Simulation summary

Task: estimate the PET-OMat-S (machine-learned potential) result for NbRuNiAl (I-4m2) (at 8 GPa) (remark: without LO-TO splitting).
Answer: top optical phonon 345 cm-1

Q: What does rVV10 give for HgB₂C₈N₈ (P-3m1) ((0001) in-plane biaxial strain of -3%) (remark: without LO-TO splitting)?
A: The top optical phonon is 2274 cm-1.

Task: estimate the PET-MAD-S 1.6 (machine-learned potential) result for Rb4BiAsSb4 (Fmm2) (remark: doubtful: it relaxed to a cell whose proportions differ from the given one's by over 8%; without LO-TO splitting).
Answer: top optical phonon 219 cm-1

Q: What does PET-OMat-S (machine-learned potential) give for TaK₃S₄ (I-43m) (remark: without LO-TO splitting)?
A: The top optical phonon is 410 cm-1.

Q: What does PET-MAD-S 1.6+D3(BJ) (machine-learned potential) give for ordered Mg₀.₄Cd₀.₆S₀.₄Te₀.₆ (Imm2) (remark: without LO-TO splitting)?
A: The top optical phonon is 348 cm-1.

Q: What does HISS give for Al₂Ga₂In₃As₇ (I-4m2) (remark: without LO-TO splitting)?
A: The top optical phonon is 389 cm-1.

Q: What does optB88-vdW give for Sr2IrCuN2 (Pmmm) (remark: without LO-TO splitting)?
A: The top optical phonon is 867 cm-1.

Task: estimate the PET-OMat-S (machine-learned potential) result for AlV₂ (Cmcm) (remark: without LO-TO splitting).
Answer: top optical phonon 377 cm-1

Task: estimate the PBEsol result for MnPtCaSi₂ (I-4m2) (remark: without LO-TO splitting).
Answer: top optical phonon 377 cm-1

Task: estimate the PET-MAD-S 1.6 (machine-learned potential) result for MgBeGeTe₄ (I-4) (remark: without LO-TO splitting).
Answer: top optical phonon 425 cm-1

Q: What does LDA give for WC-type zirconium monotelluride ((10-10) in-plane biaxial strain of +1.6%) (remark: without LO-TO splitting)?
A: The top optical phonon is 205 cm-1.

Task: estimate the SevenNet-0 (machine-learned potential) result for NiPtGe (P4/nmm) (remark: without LO-TO splitting).
Answer: top optical phonon 271 cm-1